Computed values

With r2SCAN meta-GGA, we obtain for tetragonal YOF a net magnetic moment μ of 0.0 μ_B/atom.
Calculations on BiSbAsTe3SI in R3m with rev-vdW-DF2 (remark: without spin-orbit coupling) yield a calculated band gap of 0.5 eV.
Calculations on orthorhombic Ba$_{2}$CrO$_{4}$ in Pnma with r2SCAN+U yield a density of 5.47 g cm⁻³ and a ΔE vs. competing phases of -24 meV per atom.
Calculations on Ge2SbAs3 in Pbam with r2SCAN+rVV10 yield a modulus of elasticity in shear of 19 GPa and a modulus of elasticity of 47 GPa.
With r2SCAN+rVV10, we obtain for monoclinic TlInGaI$_{3}$ in P2$_{1}$/m a ΔE$_{f}$ of -0.5 eV/atom.
With r2SCAN meta-GGA, we obtain for monoclinic TiRu$_{3}$O$_{8}$ in P2$_{1}$/c a density of 6.28 g cm⁻³, a ΔE vs. competing phases of 35 meV per atom and an energy of cohesion of 5.55 eV/atom.
With r2SCAN meta-GGA, we obtain for monoclinic Zn$_{2}$Be$_{11}$S$_{12}$ in C2 an average sound velocity v$_{m}$ of 4.72 km/s, a maximum sound velocity over all directions of 8.54 km/s, a min. single-crystal sound speed (all directions) of 3.79 km/s, a characteristic acoustic impedance of the polycrystalline material of 19.7 MRayl and a Cahill's glass limit of the phonon thermal conductivity at room temperature of 1.17 W/(m K).
With r2SCAN meta-GGA, we obtain for the (01$\bar{1}$4) face of trigonal ZnBe$_{2}$Se$_{3}$ in P3m1 a surface energy per unit area of 0.5 J/m^2.
With phonons at Γ and the response to a field (r2SCAN), we obtain for CdZnSb3As in P41 (temperature: 600, bands: hse06, carriers: electrons, doping: 19) an ε$_{static}$ as supplied to AMSET of 14.3.
With ensemble Monte Carlo (on r2SCAN's valleys corrected by HSE06), we obtain for tetragonal ordered Mg$_{0.5}$Cd$_{0.5}$Sn$_{0.5}$Ge$_{0.5}$P$_{2}$ in I$\bar{4}$ (bands: hse06, direction: fastest, kelvin: 300, field: 100, length: 50) an electron v$_{d}$,max of 1.48 10⁷ cm/s, a field E at which electron v$_{d}$ reaches 90% of v$_{max}$ of 10 kV/cm, a field E$_{peak}$ of maximum electron drift velocity of 15 kV/cm, an electron velocity roll-off from the peak field E$_{p}$ to 2E_p of 26 %, an electron drift velocity at 100 kV/cm of 0.63 10⁷ cm/s and an average carrier energy for electrons under a 100 kV/cm applied field of 0.328 eV.
Calculations on monoclinic ordered Sc$_{0.125}$Ga$_{0.875}$N in Cm with r2SCANh yield a ΔE$_{f}$ of -0.8 eV/atom.
Calculations on Cu3VTeS3 in R3m (element: Cu) with harmonic phonons in HSE06 (as a correction to r2SCAN's) yield a 1D u$_{rms}$ (Cu, 0 K, HSE06) of 0.0505 angstrom and a 1D u$_{rms}$ (Cu, 298 K, HSE06) of 0.119 angstrom.
Calculations on Li8Mg4Hg3ZnP8 in P-4m2 with r2SCAN meta-GGA yield a compression modulus of 59 GPa.
Calculations on quartz-type AlAsO$_{4}$ with DD-r2SCANH with spin-orbit coupling yield a calculated band gap of 8.8 eV.
With r2SCAN meta-GGA, we obtain for RbAu2PO4 in I-42d (remark: without LO-TO splitting) a top zone-centre optical mode of 1061 1/cm.
Calculations on NaLiMo2O2Br2F8 in P-1 with DD-r2SCANH with spin-orbit coupling yield an offset of the lowest direct gap above the band gap computed with DD-r²SCANH of 0.00 eV.